Formula  Symmetry  System  Functional  Result
YScCu2Ga2  P-3m1  at 3 GPa  SevenNet-0 (machine-learned potential)  softest optical mode frequency at q = 0 (negative if unstable) 76.49 cm-1
NiSn  P63/mmc, no. 194  -  PET-MAD-S 1.6 (machine-learned potential)  softest optical mode frequency at q = 0 (negative if unstable) 134.8 cm-1
NbRuIrCo  Pmmm  -1.6% biaxial strain in the (001) plane  MACE-MPA-0 (machine-learned potential)  softest optical mode frequency at q = 0 (negative if unstable) 116.6 cm-1
KIF2  P63/mmc, no. 194  (10-10) biaxial strain, ε = -1.5%  HSEsol  softest optical mode frequency at q = 0 (negative if unstable) -31.94 cm-1
LuScB2O6  R-3, no. 148  uniaxial strain ∥ [0001]: -1%  r2SCAN  softest optical mode frequency at q = 0 (negative if unstable) 133.3 cm-1
Cd3Mg4S6Se  R3m, no. 160  -  PBEsol  softest optical mode frequency at q = 0 (negative if unstable) 24.87 cm-1; average high-frequency dielectric constant 5.050; mean long-wavelength refractive index 2.247; birefringence n_∥ − n_⊥ relative to the optic axis -0.021
Al8PAs6Sb  R3m, no. 160  -  r2SCAN  softest optical mode frequency at q = 0 (negative if unstable) 36.73 cm-1; average lattice thermal conductivity at 300 K 42.08 W/mK; basal-plane (⊥ c) lattice thermal conductivity at T = 300 K 50.78 W/mK; lattice thermal conductivity in the c direction at 300 K 24.68 W/mK; average κ_L at 300 K (isotopically pure) 42.33 W/mK
Ga4N3As  Pmm2, no. 25  -  HSE06  softest optical mode frequency at q = 0 (negative if unstable) 90.70 cm-1